Simulation summary

| formula | space group | system | functional | remark | result |
|---|---|---|---|---|---|
| zinc beryllium oxide Zn2BeO3 | Imm2, #44 | substitutional vanadium impurity at the Zn site | r²SCAN with HSE06 band edges | further charges may be stable | number of unpaired spins in charge state +3 0.00; number of unpaired spins in charge state +2 1; number of unpaired spins in charge state +1 2 |
| rubidium samarium oxide RbSmO2 | R-3m, #166 | substitutional Ba impurity at the Rb site | r²SCAN with HSE06 band edges | further charges may be stable | number of unpaired spins in charge state +1 0.00; number of unpaired spins in charge state 0 1 |
| CsYSe2O8 | P-3m1, #164 | substitutional F impurity at the O site, Wyckoff 2d, x = 1/3, y = 2/3, z = 0.09 | r²SCAN with HSE06 band edges | The perfect crystal gains by a distortion that a defect or a carrier set off in another calculation, so it is probably unstable at 0 K, and these numbers are for the undistorted form | number of unpaired spins in charge state +1 0.00; number of unpaired spins in charge state 0 1; number of unpaired spins in charge state -1 0.00 |
| copper niobium oxide CuNb3O8 | P2_1/c, #14 | Nb-on-Cu antisite | r²SCAN with HSE06 band edges | further charges may be stable | number of unpaired spins in charge state +4 0.00; number of unpaired spins in charge state +3 1; number of unpaired spins in charge state +1 1; number of unpaired spins in charge state 0 0.00 |
| zinc tin oxide ZnSn2O5 | Cmcm, #63 | substitutional Fe impurity at the Sn site | r²SCAN with HSE06 band edges | further charges may be stable | number of unpaired spins in charge state +1 3; number of unpaired spins in charge state 0 4; number of unpaired spins in charge state -1 5 |
| hexagonal perovskite barium nickelate | - | O-site vacancy | r²SCAN with HSE06 band edges | - | number of unpaired spins in charge state +2 0.00; number of unpaired spins in charge state +1 1; number of unpaired spins in charge state 0 0.00; number of unpaired spins in charge state -1 1 |
| WZ aluminum arsenide | - | substitutional Si impurity at the Al site | r²SCAN with HSE06 band edges | - | number of unpaired spins in charge state +1 0.00; number of unpaired spins in charge state 0 1; number of unpaired spins in charge state -1 0.00 |
| SrSc2O4 | Pnma | Li on Sr's site | r²SCAN with HSE06 band edges | - | number of unpaired spins in charge state +1 0.00; number of unpaired spins in charge state 0 1; number of unpaired spins in charge state -1 0.00 |
| magnesium zinc oxide Mg2ZnO3 | Cmc2_1, #36 | Zn-site vacancy | r²SCAN with HSE06 band edges | - | number of unpaired spins in charge state -1 1; number of unpaired spins in charge state -2 0.00 |
| delafossite CuRhO2 | R-3m | O vacancy | r²SCAN with HSE06 band edges | further charges may be stable | number of unpaired spins in charge state 0 0.00; number of unpaired spins in charge state -1 1 |
| RhSbP | P2_1/c, #14 | substitutional S impurity at the P site | r²SCAN with HSE06 band edges | further charges may be stable | number of unpaired spins in charge state +1 0.00; number of unpaired spins in charge state 0 1 |
| kawazulite (Bi2Te2Se) | - | Te self-interstitial | r²SCAN+rVV10 with HSE06 band edges | - | number of unpaired spins in charge state +4 0.00; number of unpaired spins in charge state +2 0.00; number of unpaired spins in charge state +1 1; number of unpaired spins in charge state 0 0.00 |